Computed values

Na<sub>2</sub>GeP<sub>2</sub> in Ibam; r2SCAN + SOC; spin splitting ΔE<sub>VB</sub>: 0.00 meV; coefficient α of the SOC-induced valence-band spin splitting: 0.00 eV Å; spin splitting Δ<sub>CB</sub>: 0.00 meV; conduction-band spin-splitting coefficient α: 0.00 eV Å
rock salt TmP; r2SCAN; volume: 21.7 Å3/atom
SrSiF in R-3m; r2SCAN; avg. Bader vol. (Sr): 18.2 Å3; avg. Bader vol. (Si): 27.8 Å3; avg. Bader vol. (F): 16.1 Å3
CaCd(OH)<sub>2</sub>Cl<sub>2</sub> in P3m1; r2SCAN+rVV10 shifted to the HSE06 gap; direct absorption edge (α = 1 μm⁻¹): 5.09 eV; calculated energy difference ΔE (absorption onset minus band gap): 0.18 eV; direct absorption edge (α = 10 μm⁻¹): 5.78 eV; linear absorption coefficient (direct transitions, 589 nm): 0.00 per μm; ideal PCE at 0.5 μm absorber thickness (direct transitions only): 0.0 %
K2CuP2O7 in P-421m; r2SCAN; bandgap pressure coefficient α<sub>P</sub>: -3.1 meV/GPa; calculated V(dE_g/dV): 0.15 eV; calculated slope of the minimum direct gap vs. ln(V/V<sub>0</sub>): 0.08 eV; log-log slope of magnetic moment versus volume: 0.02; bulk modulus of elasticity: 47.6 GPa
KTlCoCl<sub>4</sub> in P2<sub>1</sub>/m; r2SCAN+U+rVV10; calculated band gap E<sub>g</sub>: 3.35 eV
ScP in P6<sub>3</sub>/mmc; r2SCAN; calculated band gap E<sub>g</sub>: 0.00 eV; vs experiment: ScP (Fm-3m): band gap 1.1 eV (p to d gap)
PbPdP<sub>2</sub>O<sub>7</sub> in Pnma; r2SCAN; effective mass of electrons along the crystallographic c axis: 2.7 mₑ; conduction-band effective mass along b: 5.0 mₑ; m<sub>e</sub>*[100]: 8.7 mₑ
Ni2InGa in P63/mmc; r2SCAN (remark: metallic, and in good metals electrons carry most of the heat); ratio of bulk modulus to shear modulus: 2.00; compressional wave velocity: 5.13 km s⁻¹; transverse sound velocity: 2.81 km s⁻¹; mean sound speed: 3.13 km s⁻¹; Debye temperature θ<sub>D</sub>: 385 K; minimum phonon thermal conductivity: 1.0 W m⁻¹ K⁻¹
UReB4 in Cmmm; r2SCAN; density of states at the Fermi energy including spin-orbit interaction: 0.45 per eV per atom
HoZnPO in R-3m; r2SCAN shifted to the HSE06 gap; refractive index n (λ → ∞): 2.76; electronic contribution to the dielectric constant: 7.64; n at 589 nm: 2.99; birefringence Δn at long wavelengths: 0.035; birefringence Δn at 589 nm: 0.025; direct absorption edge (α = 1 μm⁻¹): 2.75 eV
AgCuAsS<sub>4</sub> in I-4; r2SCAN; average Ag Bader charge: 0.51 e; average Cu Bader charge: 0.66 e; average As Bader charge: 1.14 e; average S Bader charge: -0.58 e